We ran PET-OMat-S (machine-learned potential) on Ta3V4 (I4/mmm) and found that its volume is 16 Å³ per atom. We ran r2SCAN on TaTiWMo5 (I4mm) and found that its volume is 16 Å³ per atom.